Crystal & Symmetry & System & Method & Isotropic ¹⁴N hfcc [MHz] & Dipolar hyperfine coupling T of ¹⁴N (A∥ = A_iso + 2T) [MHz] & ∫(ρ↑ − ρ↓) dV over the atom's Voronoi cell [electrons] \\
\hline
wurtzite AlN & P63mc & point defect Pt_Al, charge -2, spin 1/2, about C1 symmetry, nucleus: N with 4 Al at 1.88 to 1.91 Å, 3.21 Å from the atom with the most spin & DD-PBE0 on HSE06 geometries & 6.83 & 1.04 & 0.022 \\